Calculated properties

chalcopyrite ZnSiAs2 (I-42d), -2% biaxial strain in the (001) plane / DFT (PBEsol) / E(ε) − E(0): 6.589 meV/atom / mean in-plane normal stress in the tension-positive convention: -2.477 GPa
InSe (P63/mmc) / PET-OMat-S (machine-learned potential) / formation enthalpy: -0.40 eV/atom [experiment: InSe (phase not stated): formation enthalpy -28.2 kcal/mol, or -0.611 eV/atom (298 K, combustion calorimetry)]
orthorhombic PtCo₂Fe (#25), under uniaxial strain of +2.4% in the [010] direction, other dimensions fixed / DFT-LDA / net magnetization: 1.55 μ_B/atom
Ga2CS (P3m1), +2.4% biaxial strain in the (10-10) plane / HSE06@PBE / calculated minimum vertical band gap: 1.797 eV
hexagonal MoAs (#194) / DFT (PBEsol) / near-Fermi-level density of states (DOS, window half-width ≈ 0.2 eV): 0.511 states/eV per atom
tetragonal TaRbCs₂O₈ (#121), under biaxial strain of +3% in the (001) plane / DFT-LDA / lattice constant a: 7.421 Å / c lattice constant: 7.561 Å / ρ_calc: 5.265 g/cm3 / avg. NN distance rNN: 1.860 Å / min. Cs–1NN distance: 2.946 Å / distance from cesium to the furthest atom in its first coordination sphere: 3.383 Å
tetragonal Co₃Ru₃WTa (#99), under biaxial strain of -0.75% in the (001) plane / optB88-vdW / calculated electronic band gap: 0.00 eV
R8 Si (#148), under uniaxial strain of +1% in the [0001] direction, other dimensions fixed / PET-OMAD-S (machine-learned potential) / E(ε) − E(0): 0.928 meV/atom / tension-positive uniaxial stress: 1.585 GPa